DFT results

HSE06 on r2SCAN geometries run on amorphous phase of In-Ga-Zn-O with 2:3:1 cation stoichiometry, 36 Ga atoms, undefected host, quenched structure no. 6 (remark: such values missed their lab check; a learned potential made the glass) finished: mean absolute ⁷¹Ga quadrupolar coupling constant C_Q over all sites = 18.0 MHz, mean absolute ⁷¹Ga C_Q of the 23 GaO4 sites = 19.1 MHz, mean absolute ⁷¹Ga C_Q of the 13 GaO5 sites = 16.1 MHz